vdW-DF3-opt1 gives YPt2Ge in P6_3/mmc, no. 194 (remark: doubtful: it includes the strain energy of another functional's geometry) a formation energy of -0.98 eV per atom. TASK predicts that the Sn_As defect in Th3P4-type Th3As4 (1 in 16) has a reflectance at 589 nm of 41.67 %, an extinction coefficient at 589 nm of 1.655, a refractive index at 193 nm of 2.043 and an extinction coefficient at 193 nm of 2.251. DFT-PBEsol predicts that FeRh4Si2 in R-3m, no. 166 has a magnetic moment of 0.58 μB per atom. SCAN+rVV10 gives Hf5BN4 in I4/m, no. 87 (remark: doubtful: it includes the strain energy of another functional's geometry) a formation energy of -1.81 eV per atom. DFT-PBEsol predicts that Hf3Zr4TiN8 in P3m1 has a bulk modulus of 271 GPa. DFT-r2SCAN gives the Cu6Zn5Ge(001) surface in P2/m, no. 10 (12.7 Å film) a density of states within about 0.2 eV of the Fermi level of 0.273 states/eV per atom. DFT-PBEsol gives the Rb2VF2Cl4(110) surface in C2/m, no. 12 (22.4 Å film) a largest spin moment on one atom of 0.763 μB. r²SCAN+D3(BJ)-ATM predicts that the V_Zn^{0} defect in SnZnGe2O6 in R3, no. 146 (40-atom cell) has a density of states within about 0.4 eV of the Fermi level of 0.091 states/eV per atom. DFT-r2SCAN predicts that the V_P^{0} defect in Ta4CoP in I422, no. 97 (24-atom cell) has a density of states within about 0.4 eV of the Fermi level of 0.815 states/eV per atom. DFT-PBEsol predicts that AuInSTe in Cm has a volume of 28.6 Å³ per atom. DFT-PBEsol predicts that the hexagonal TaSi2(11-20) surface (10.3 Å film) has a density of states within about 0.2 eV of the Fermi level of 0.484 states/eV per atom. r²SCAN+D3(BJ) predicts that the (110) surface of fergusonite LuNbO4 in C2/c (14.0 Å film) has an ionization energy of 5.76 eV. rVV10 gives the V_S^{0} defect (site 1 of 4) in Ti2TaMoS8 in Imm2, no. 44 (24-atom cell, from the pure elements) a formation energy of 3.15 eV. BEEF-vdW predicts that the Ta_Y defect (15-fold site) in Y2Co12P7 in P-6, no. 174 (1 in 4) (remark: doubtful: it includes the strain energy of another functional's geometry) has a substitution energy of 1.72 eV. DFT-HSE06 predicts that Cu2CdGeS3Se in Cm, no. 8 has a volume of 20.9 Å³ per atom. DFT-r2SCAN predicts that Ta2Ti2Mo5 in Fmm2, no. 42 has a formation energy of -0.11 eV per atom. rVV10 gives SnGe3Se8 in C2, no. 5 a calculated widest gap near the Fermi level of 1.486 eV and a calculated gap between filled and empty levels of 1.486 eV. TM predicts that ScGaAl2N4 in Pm has a hole mass (harmonic mean over directions) of 3.162 m_e. N12-SX gives MgSb2F8 in C2/m, no. 12 (remark: doubtful) a hole mass (harmonic mean over directions) of 3.137 m_e. DFT-HSE06 gives the V_In^{0} defect in Hf6PtIn2 in P-62m, no. 189 (27-atom cell, from the pure elements) (remark: doubtful: it includes the strain energy of another functional's geometry) a formation energy of 2.69 eV. rVV10 predicts that a 2D sheet of SrHI in P4/nmm, no. 129 (2 layers) has an electron affinity of 2.87 eV. DFT-PBEsol gives the Al_As^{0} defect (site 1 of 7) in InGa4Al2As7 in R3m, no. 160 (42-atom cell, from the pure elements) (remark: doubtful) a formation energy of 2.26 eV. DFT (LDA) predicts that the Cs2MgCl4(100) surface in I4/mmm, no. 139 (10.1 Å film) has an ionization energy of 5.75 eV. DFT-r2SCAN predicts that the V_Au^{0} defect (site 2 of 3) in Au6Si in P4/mmm, no. 123 (28-atom cell) has a mean outward shift of the defect site's first shell of neighbours of -0.051 Å and a largest shift of a host atom of 0.080 Å. DFT-PBEsol predicts that the BaIn4Ge2(001) surface in P4_2/mnm, no. 136 (6.7 Å film) has a surface energy of 0.51 J/m². DFT-PBEsol predicts that YVN2 in P6_3/mmc, no. 194 (remark: without LO-TO splitting) has a highest zone-center phonon of 692 cm⁻¹. r²SCAN+rVV10 gives the (001) surface of MgCd2S3 in Immm (11.3 Å film) an ionization energy of 5.60 eV. WC predicts that Sr2PtCd3Ga4 in P-4m2, no. 115 has a density of states within about 0.4 eV of the Fermi level of 0.436 states/eV per atom. DFT-HSE06 gives HfSb2 in I4/mcm, no. 140 (remark: doubtful: it includes the strain energy of another functional's geometry) a formation energy of -0.51 eV per atom. DFT-HSE06 predicts that RbAlS2 in Ama2, no. 40 has a lattice constant a of 5.811 Å, a lattice constant b of 12.43 Å, a lattice constant c of 7.182 Å, a density of 2.261 g/cm³, a mean distance to the nearest neighbour of 2.527 Å and a mean distance from S to its 2 nearest neighbours of 2.251 Å. DFT-PBEsol gives the V_Br^{0} defect (next to 3 Fr and 3 Rb) in FrRb2Br3 in P-3m1, no. 164 (24-atom cell, from the pure elements) a formation energy of 3.97 eV. r²SCAN+D4 predicts that the (100) surface of LaCuO3 in P21/c (12.8 Å film) has an ionization energy of 4.44 eV.